Cd₄Se₃Te(11-20) slab (space group R3m), 10.9 Å film by r²SCAN => ionization potential 5.75 eV